DFT results

[r2SCAN] Pd2Ge in I4/mmm: E_f = -0.44 eV atom⁻¹
[r2SCAN+U+rVV10] MoFr2Cl6 in Fm-3m: effective density of states in the valence band at room temperature = 3.1e+20 per cm³, VB1–VB2 splitting in the spin channel of the VBM = 0.03 eV, energy separation between the spin-up and spin-down valence-band maxima = 0.67 eV
[r2SCAN] Eu2PdZn in Pmc21: total magnetic moment per atom = 3.66 μB per atom
[r2SCAN] Sn2Hf4CN in P-3m1: number of electrons in occupied 2p states per C atom = 3.3, centroid of the occupied C 2p PDOS (EF = 0) = -3.94 eV, number of electrons in occupied 2p states per N atom = 4.0, centroid of the occupied N 2p PDOS (EF = 0) = -6.07 eV
[r2SCAN] Li2GeMoN4 in I-4: energy above hull (E_hull) = 65 meV/atom, atomization energy per atom = 4.54 eV atom⁻¹, density = 4.18 g/cm³
[r2SCAN+U] Ac3CeRb4O8 in R-3m: average electron effective mass = 0.49 mₑ
[r2SCAN] Ba6PtAgAu in P-31c: number of electrons in occupied 5p states per Ba atom = 6.0, centroid of the occupied Ba 5p PDOS (EF = 0) = -14.53 eV, number of electrons in occupied 5d states per Pt atom = 9.5, centroid of the occupied Pt 5d PDOS (EF = 0) = -3.12 eV, number of electrons in occupied 4d states per Ag atom = 9.9, centroid of the occupied Ag 4d PDOS (EF = 0) = -5.01 eV
[r2SCAN] ZnK3B5O10 in P2_1/c: B–O nearest-neighbor distance = 1.33 Å, Zn–O nearest-neighbor distance = 1.96 Å, K–O nearest-neighbor distance = 2.56 Å
[r2SCAN] RuYLa2Ca in P4/mmm: small-sphere absorption in water over the 400–700 nm range = 20 μm²/μm³, small-sphere absorption in water over the 700–1350 nm range = 6.4 μm²/μm³
[r2SCAN + spin-orbit coupling] ZrCaGeO5 in P-1: spin splitting ΔEVB = 0.00 meV, valence-band spin-splitting constant = 0.00 eV Å, energy separation of the spin-split conduction bands = 0.00 meV, spin-splitting strength α in the conduction band = 0.00 eV Å
[r2SCAN] Co2Ni3Cu in P4/mmm: main component Vzz of the EFG tensor at Co = -1.45 ×10²¹ V/m², cobalt electric field gradient (EFG) asymmetry parameter = 0.00, Co quadrupolar coupling magnitude = 14.7 MHz, highest-frequency Co NQR line = 3.15 MHz, main component Vzz of the EFG tensor at Cu = 0.73 ×10²¹ V/m², copper electric field gradient (EFG) asymmetry parameter = 0.00
[r2SCAN] Ga4Pt3TiY2 in P-4m2: energy width ΔE of the hyperbolic window = 0.00 eV, average interband ε₂ between 800 and 2500 nm = 36